When CaSi2 (P63/mmc) (face: (0 0 1)) is calculated with r2SCAN, the {0001} Wulff area fraction is 0.0 %.